First-principles data

the reaction CH* → C* + H* on Si-terminated tetragonal WSi2(112) was studied in harmonic transition-state theory on RPBE//rev-vdW-DF2 (remark: the surface itself rearranges), where its decadic logarithm of the forward rate coefficient in s⁻¹ at 200 °C equals -5.7, its decadic logarithm of the forward rate coefficient in s⁻¹ at 300 °C equals -2.3, its decadic logarithm of the forward rate coefficient in s⁻¹ at 400 °C equals 0.0 and its base-10 logarithm of the per-site reverse rate constant in s⁻¹ at 300 °C and unit coverages equals 3.9.
Within harmonic transition-state theory on optB88-vdW//rev-vdW-DF2, the CCC(CH3)CO* + O* → CCC(CH2)CO* + OH* step on the (10-15) surface of Ru (remark: the same calculation in rev-vdW-DF2 missed its lab check on barriers) is found to have a common logarithm of the rate constant of the forward reaction in s⁻¹ per site, at 200 °C and unit coverages of -2.5, a common logarithm of the rate constant of the forward reaction in s⁻¹ per site, at 300 °C and unit coverages of 0.1, a common logarithm of the rate constant of the forward reaction in s⁻¹ per site, at 400 °C and unit coverages of 1.8 and a base-10 logarithm of the per-site reverse rate constant in s⁻¹ at 300 °C and unit coverages of 3.8.
the reaction 2 NH2* → NH3* + NH* on N/Ti-terminated TiN(100) was studied in harmonic transition-state theory on rev-vdW-DF2 (remark: this method missed its lab check on barriers), where its common logarithm of the rate constant of the forward reaction in s⁻¹ per site, at 200 °C and unit coverages equals 8.0, its common logarithm of the rate constant of the forward reaction in s⁻¹ per site, at 300 °C and unit coverages equals 8.9 and its common logarithm of the rate constant of the forward reaction in s⁻¹ per site, at 400 °C and unit coverages equals 9.6.
the Langmuir–Hinshelwood step Al(CH3)3Cl* + MoCl4* → Al(CH3)2Cl* + Mo(CH3)Cl4* on Mo(321) was studied in harmonic transition-state theory on optB88-vdW//rev-vdW-DF2 (remark: the same calculation in rev-vdW-DF2 missed its lab check on barriers; the barrier may be far too high, as the path may not begin at the reactant's lowest pose; only an estimate, as no saddle converged; further bonds break past the saddle), where its common logarithm of the rate constant of the forward reaction in s⁻¹ per site, at 200 °C and unit coverages equals -2.3, its common logarithm of the rate constant of the forward reaction in s⁻¹ per site, at 300 °C and unit coverages equals 0.4, its common logarithm of the rate constant of the forward reaction in s⁻¹ per site, at 400 °C and unit coverages equals 2.2 and its base-10 logarithm of the per-site reverse rate constant in s⁻¹ at 300 °C and unit coverages equals -1.1.
Within harmonic transition-state theory on r2SCAN+rVV10//rev-vdW-DF2, the reaction Ti(CH3CH(CH3)O)3* → Ti(CH3CH(CH3)O)2* + CH3CH(CH3)O* on Si-terminated C54-TiSi2(111) (remark: the same calculation in rev-vdW-DF2 missed its lab check on barriers; no saddle was found on the path) is found to have a decadic logarithm of the forward rate coefficient in s⁻¹ at 200 °C of 1.8, a decadic logarithm of the forward rate coefficient in s⁻¹ at 300 °C of 3.6, a decadic logarithm of the forward rate coefficient in s⁻¹ at 400 °C of 4.9 and a base-10 logarithm of the per-site reverse rate constant in s⁻¹ at 300 °C and unit coverages of 8.0.
Within harmonic transition-state theory on RPBE//rev-vdW-DF2, SiClF* -> SiF* + Cl* on δ-Ni2Si(100) with Ni termination, in the b < a < c setting is found to have a decadic logarithm of the forward rate coefficient in s⁻¹ at 200 °C of 10.9, a decadic logarithm of the forward rate coefficient in s⁻¹ at 300 °C of 11.2, a decadic logarithm of the forward rate coefficient in s⁻¹ at 400 °C of 11.4 and a base-10 logarithm of the per-site reverse rate constant in s⁻¹ at 300 °C and unit coverages of 9.0.
Within harmonic transition-state theory on r2SCAN+rVV10//rev-vdW-DF2, SiH3N(CH3)2(a) → SiH2N(CH3)2(a) + H(a) on NiSi(111)-Ni/Si (remark: the same calculation in rev-vdW-DF2 missed its lab check on barriers; the saddle has no imaginary mode on a rigid slab; it probably has a faster way to split; the saddle is mainly another motion than the bond's breaking) is found to have a decadic logarithm of the forward rate coefficient in s⁻¹ at 200 °C of 11.7, a decadic logarithm of the forward rate coefficient in s⁻¹ at 300 °C of 11.8, a decadic logarithm of the forward rate coefficient in s⁻¹ at 400 °C of 11.8, a base-10 logarithm of the per-site reverse rate constant in s⁻¹ at 300 °C and unit coverages of 0.4 and a log₁₀ of the surface reaction probability per collision from the gas phase at 300 °C of 0.0.
Within harmonic transition-state theory on r2SCAN+rVV10//rev-vdW-DF2, the step HI* + O* → OH* + I* on the (0001) facet of Co (remark: the same calculation in rev-vdW-DF2 missed its lab check on barriers; no saddle, as the path falls straight to the products) is found to have a common logarithm of the rate constant of the forward reaction in s⁻¹ per site, at 200 °C and unit coverages of 13.0, a common logarithm of the rate constant of the forward reaction in s⁻¹ per site, at 300 °C and unit coverages of 13.1, a common logarithm of the rate constant of the forward reaction in s⁻¹ per site, at 400 °C and unit coverages of 13.1 and a base-10 logarithm of the per-site reverse rate constant in s⁻¹ at 300 °C and unit coverages of -4.5.
Within harmonic transition-state theory on optB88-vdW//rev-vdW-DF2, the reaction Co(tmeda)* → Co* + tmeda* on Si-terminated CoSi2(111) precovered with 2.7 Co per nm² (1.12 nm² cell, tmeda: tetramethylethylenediamine) (remark: the same calculation in rev-vdW-DF2 missed its lab check on clean surfaces' barriers; the barrier may be far too high, as the path may not begin at the reactant's lowest pose) is found to have a decadic logarithm of the forward rate coefficient in s⁻¹ at 200 °C of 1.3, a decadic logarithm of the forward rate coefficient in s⁻¹ at 300 °C of 3.5, a decadic logarithm of the forward rate coefficient in s⁻¹ at 400 °C of 5.0 and a base-10 logarithm of the per-site reverse rate constant in s⁻¹ at 300 °C and unit coverages of 3.9.
Within harmonic transition-state theory on RPBE//rev-vdW-DF2, the reaction BO* → B* + O* on Rh(211) is found to have a decadic logarithm of the forward rate coefficient in s⁻¹ at 200 °C of -5.4, a decadic logarithm of the forward rate coefficient in s⁻¹ at 300 °C of -2.3, a decadic logarithm of the forward rate coefficient in s⁻¹ at 400 °C of -0.1 and a base-10 logarithm of the per-site reverse rate constant in s⁻¹ at 300 °C and unit coverages of 4.6.
the surface reaction NH(ads) → H(ads) + N(ads) on Cu(111) was studied in harmonic transition-state theory on optB88-vdW//rev-vdW-DF2 (remark: the same calculation in rev-vdW-DF2 missed its lab check on barriers), where its decadic logarithm of the forward rate coefficient in s⁻¹ at 200 °C equals -8.1, its decadic logarithm of the forward rate coefficient in s⁻¹ at 300 °C equals -4.3, its decadic logarithm of the forward rate coefficient in s⁻¹ at 400 °C equals -1.7 and its base-10 logarithm of the per-site reverse rate constant in s⁻¹ at 300 °C and unit coverages equals 6.0.
the CCH2CHC* + O* → CCHCHC* + OH* step on the (211) surface of Ir was studied in harmonic transition-state theory on optB88-vdW//rev-vdW-DF2 (remark: the same calculation in rev-vdW-DF2 missed its lab check on barriers), where its common logarithm of the rate constant of the forward reaction in s⁻¹ per site, at 200 °C and unit coverages equals 0.0, its common logarithm of the rate constant of the forward reaction in s⁻¹ per site, at 300 °C and unit coverages equals 2.2, its common logarithm of the rate constant of the forward reaction in s⁻¹ per site, at 400 °C and unit coverages equals 3.8 and its base-10 logarithm of the per-site reverse rate constant in s⁻¹ at 300 °C and unit coverages equals 3.1.
Within harmonic transition-state theory on optB88-vdW//rev-vdW-DF2, the reaction SiI2CH3* → CH3* + SiI2* on Si-terminated PtSi(011) (axes b < a < c) (remark: the same calculation in rev-vdW-DF2 missed its lab check on barriers) is found to have a decadic logarithm of the forward rate coefficient in s⁻¹ at 200 °C of -1.6, a decadic logarithm of the forward rate coefficient in s⁻¹ at 300 °C of 1.0, a decadic logarithm of the forward rate coefficient in s⁻¹ at 400 °C of 2.8 and a base-10 logarithm of the per-site reverse rate constant in s⁻¹ at 300 °C and unit coverages of -1.9.
Within harmonic transition-state theory on rev-vdW-DF2, the elementary step AlH3* + * → AlH2* + H* on RuAl(100) with Al termination (remark: this method missed its lab check on barriers) is found to have a decadic logarithm of the forward rate coefficient in s⁻¹ at 200 °C of 4.9, a decadic logarithm of the forward rate coefficient in s⁻¹ at 300 °C of 6.3, a decadic logarithm of the forward rate coefficient in s⁻¹ at 400 °C of 7.3, a base-10 logarithm of the per-site reverse rate constant in s⁻¹ at 300 °C and unit coverages of 9.1 and a log₁₀ of the surface reaction probability per collision from the gas phase at 300 °C of 0.0.
decomposition of adsorbed CH3N(CH)CH to adsorbed CH3NCH and adsorbed CH on Al/Rh-terminated RhAl(110) was studied in harmonic transition-state theory on optB88-vdW//rev-vdW-DF2 (remark: the same calculation in rev-vdW-DF2 missed its lab check on barriers), where its decadic logarithm of the forward rate coefficient in s⁻¹ at 200 °C equals 3.2, its decadic logarithm of the forward rate coefficient in s⁻¹ at 300 °C equals 5.0, its decadic logarithm of the forward rate coefficient in s⁻¹ at 400 °C equals 6.3 and its base-10 logarithm of the per-site reverse rate constant in s⁻¹ at 300 °C and unit coverages equals 2.3.
the reaction Ru(CH3NC(CH3)NCH2)* → Ru* + CH3NC(CH3)NCH2* on Ru/Si-terminated CsCl-type RuSi(110) was studied in harmonic transition-state theory on RPBE//rev-vdW-DF2 (remark: the saddle is mainly another motion than the bond's breaking), where its decadic logarithm of the forward rate coefficient in s⁻¹ at 200 °C equals 0.3, its decadic logarithm of the forward rate coefficient in s⁻¹ at 300 °C equals 2.7, its decadic logarithm of the forward rate coefficient in s⁻¹ at 400 °C equals 4.4 and its base-10 logarithm of the per-site reverse rate constant in s⁻¹ at 300 °C and unit coverages equals 6.0.
Within harmonic transition-state theory on RPBE//rev-vdW-DF2, the dissociation of adsorbed CH2OH into adsorbed CH2 and OH on the Si-terminated TaSi2(10-12) surface is found to have a decadic logarithm of the forward rate coefficient in s⁻¹ at 200 °C of 5.5, a decadic logarithm of the forward rate coefficient in s⁻¹ at 300 °C of 6.9 and a decadic logarithm of the forward rate coefficient in s⁻¹ at 400 °C of 7.9.
Within harmonic transition-state theory on RPBE//rev-vdW-DF2, the reaction Ni(PF3)4* → Ni(PF3)3* + PF3* on Si-terminated NiSi2(111) (remark: only an estimate, as no saddle converged; the reactant is unbound in this method, so this means little) is found to have a decadic logarithm of the forward rate coefficient in s⁻¹ at 200 °C of -4.9, a decadic logarithm of the forward rate coefficient in s⁻¹ at 300 °C of -1.8 and a decadic logarithm of the forward rate coefficient in s⁻¹ at 400 °C of 0.4.
cleavage of hydrogen from surface-bound NH2, with NH and H both staying adsorbed, on tetragonal MoSi2(112) terminated by silicon was studied in harmonic transition-state theory on RPBE//rev-vdW-DF2, where its decadic logarithm of the forward rate coefficient in s⁻¹ at 200 °C equals -6.6, its decadic logarithm of the forward rate coefficient in s⁻¹ at 300 °C equals -3.3, its decadic logarithm of the forward rate coefficient in s⁻¹ at 400 °C equals -1.1 and its base-10 logarithm of the per-site reverse rate constant in s⁻¹ at 300 °C and unit coverages equals -1.9.
Within harmonic transition-state theory on r2SCAN+rVV10//rev-vdW-DF2, the reaction TaBr* → Ta* + Br* on N-terminated ε-TaN(10-11) (remark: the same calculation in rev-vdW-DF2 missed its lab check on barriers) is found to have a decadic logarithm of the forward rate coefficient in s⁻¹ at 200 °C of 6.0, a decadic logarithm of the forward rate coefficient in s⁻¹ at 300 °C of 7.2, a decadic logarithm of the forward rate coefficient in s⁻¹ at 400 °C of 7.9 and a base-10 logarithm of the per-site reverse rate constant in s⁻¹ at 300 °C and unit coverages of 11.2.
Within harmonic transition-state theory on r2SCAN+rVV10//rev-vdW-DF2, the reaction Ni(iPr-dad)* → Ni(CH3CH(CH3)NCHCHNC(CH3)CH3)* + H* on Al/Ni-terminated NiAl(110) (iPr-dad: 1,4-diisopropyl-1,4-diazabutadiene) (remark: the same calculation in rev-vdW-DF2 missed its lab check on barriers) is found to have a decadic logarithm of the forward rate coefficient in s⁻¹ at 200 °C of 7.9, a decadic logarithm of the forward rate coefficient in s⁻¹ at 300 °C of 8.6, a decadic logarithm of the forward rate coefficient in s⁻¹ at 400 °C of 9.0 and a base-10 logarithm of the per-site reverse rate constant in s⁻¹ at 300 °C and unit coverages of 7.5.
the NH3* + F* → NH2* + HF* step on the (110) surface of W was studied in harmonic transition-state theory on r2SCAN+rVV10//rev-vdW-DF2 (remark: the same calculation in rev-vdW-DF2 missed its lab check on barriers; a lower minimum lies just before the saddle), where its common logarithm of the rate constant of the forward reaction in s⁻¹ per site, at 200 °C and unit coverages equals 1.6, its common logarithm of the rate constant of the forward reaction in s⁻¹ per site, at 300 °C and unit coverages equals 3.4 and its common logarithm of the rate constant of the forward reaction in s⁻¹ per site, at 400 °C and unit coverages equals 4.6.
the reaction Al(N(CH3)2)2(Cp)* → Al(N(CH3)2)(Cp)* + N(CH3)2* on Al-terminated Al3Ti(110) was studied in harmonic transition-state theory on r2SCAN+rVV10//rev-vdW-DF2 (remark: the same calculation in rev-vdW-DF2 missed its lab check on barriers), where its decadic logarithm of the forward rate coefficient in s⁻¹ at 200 °C equals 8.5, its decadic logarithm of the forward rate coefficient in s⁻¹ at 300 °C equals 9.3, its decadic logarithm of the forward rate coefficient in s⁻¹ at 400 °C equals 9.9, its base-10 logarithm of the per-site reverse rate constant in s⁻¹ at 300 °C and unit coverages equals 4.3 and its log₁₀ of the surface reaction probability per collision from the gas phase at 300 °C equals 0.0.
Ta–ligand bond breaking in Ta(N(CH3)2)3* to form Ta(N(CH3)2)2* and N(CH3)2* on the Al-terminated Al3Ta(110) slab was studied in harmonic transition-state theory on r2SCAN+rVV10//rev-vdW-DF2 (remark: the same calculation in rev-vdW-DF2 missed its lab check on barriers), where its decadic logarithm of the forward rate coefficient in s⁻¹ at 200 °C equals 1.7, its decadic logarithm of the forward rate coefficient in s⁻¹ at 300 °C equals 3.8, its decadic logarithm of the forward rate coefficient in s⁻¹ at 400 °C equals 5.2 and its base-10 logarithm of the per-site reverse rate constant in s⁻¹ at 300 °C and unit coverages equals 2.4.